DFT results

Crystal  System  Theory  Remark  Initial-state chemical shift of the O 1s binding energy from its mean in the defect-free film [eV]
amorphous InGaZnO4 (cooled at 3 K/ps)  O atom (neighbours Ga at 1.88 Å (which has 5 O), Zn at 1.96 Å (4 O), Zn at 2.02 Å (4 O), In at 2.23 Å (6 O)), defect-free, quenched sample 1  r2SCAN  not checked against measurements; a learned potential made the glass  0.45